DFT results

Task: estimate the PET-OMat-S (machine-learned potential) result for Cu₂InSn₃ (P6̄m2).
Answer: heat of formation 0.13 eV/atom

Q: What does N12 give for LaRh₄Y₃ (Cm)?
A: The cell volume per atom is 21.2 Å³/atom.

Task: estimate the GGA-PBEsol result for BrCa₃ClS₂ (Cm).
Answer: static relative permittivity 8.1

Q: What does PET-MAD-S 1.6 (machine-learned potential) give for Pd4CuIn3 (P4/mmm) (remark: without LO-TO splitting)?
A: The ω_max(Γ) is 178 cm⁻¹.

Task: estimate the r2SCAN meta-GGA result for zinc metavanadate (Amm2) (pressurized to 2 GPa) (remark: doubtful: the result may have an error that comes from the set-up or the analysis).
Answer: longest V–X distance (X = first-shell neighbor) 1.838 Å

Task: estimate the GFN1-xTB (tight binding) result for Mo₂S₅Se₃Ti₂ (P3m1) (shear strain of +2.25% between the [112̄0] and [11̄00] directions) (remark: doubtful: the gap is so narrow that the bands may be crossed or inverted).
Answer: calculated band gap 0.12 eV

Task: estimate the HSE06 hybrid DFT result for AgCaCu (P4/nmm).
Answer: calculated band gap 0.00 eV

Q: What does GGA-PBEsol give for Al₂AsBi (I4̄2d) (remark: without LO-TO splitting)?
A: The ω_max(Γ) is 348 cm⁻¹.